DFT results

Task: estimate the AM05 result for a (112̄0) slab of ordered In₀.₅Ga₀.₅P (P3m1, No. 156) (8.1 Å thin film).
Answer: VBM depth below vacuum 5.25 eV

Q: What does revTPSS give for a (100) slab of alpha-cristobalite SiO₂ (P4₁2₁2, No. 92) (7.6 Å thin film) (remark: doubtful: it includes the strain energy of another functional's geometry)?
A: The surface energy σ is 0.49 J m⁻².
As measured, SiO2 (phase not stated) has a mean surface energy of 0.287 J/m².